Computed values

Calculations on monoclinic Nb2Zr2Ca3N8 in C2, #5 with DFT (LDA) yield a crystal density of 5.14 g/cm³.
With DFT (r2SCAN), we obtain for orthorhombic trisodium vanadate (Na3VO4) in Pmn21, #31 a crystal density of 2.61 g/cm³, an energy above the convex hull of competing phases of -82 meV atom⁻¹ and a cohesive energy of the solid of 4.75 eV atom⁻¹. Measurements on Na3VO4 (cubic) find a density of 2.722 g/cm³.
With DFT (r2SCAN), we obtain for triclinic dysprosium orthoborate (DyBO3) in P-1, #2 a crystal density of 7.26 g/cm³ and an energy above the convex hull of competing phases of 45 meV atom⁻¹. As measured, DyBO3 (χ-DyBO3 (triclinic), P-1) has a density of 7.113 g/cm³ (polymorph made under high pressure).
With DFT (r2SCAN), we obtain for trigonal SnCuLiF6 in P312, #149 a crystal density of 4.73 g/cm³, an energy above the convex hull of competing phases of 85 meV atom⁻¹, a cohesive energy of the solid of 4.02 eV atom⁻¹ and an electronic DOS g(EF) of 0.10 per eV per atom.
With DFT (r2SCAN), we obtain for tetragonal GaFrF4 in P4/nmm, #129 a crystal density of 6.16 g/cm³ and an energy above the convex hull of competing phases of -21 meV atom⁻¹.
With DFT (r2SCAN), we obtain for hexagonal Pd6YCa in P63/mmc, #194 a crystal density of 9.24 g/cm³, an energy above the convex hull of competing phases of 54 meV atom⁻¹, a cohesive energy of the solid of 4.52 eV atom⁻¹ and an electronic DOS g(EF) of 0.66 per eV per atom.
Calculations on scheelite-type CaMoO4 in I41/a with DFT (r2SCAN) yield a crystal density of 4.27 g/cm³, an energy above the convex hull of competing phases of -186 meV atom⁻¹ and a cohesive energy of the solid of 5.93 eV atom⁻¹. In the lab, CaMoO4 (I41/a) shows a density of 4.256 g/cm³ (powellite (scheelite type), 298 K, X-ray density, X-ray diffraction).
With DFT (r2SCAN), we obtain for triclinic NH4Ge3O8B in P-1, #2 a crystal density of 3.44 g/cm³, an energy above the convex hull of competing phases of 6 meV atom⁻¹ and a cohesive energy of the solid of 4.74 eV atom⁻¹.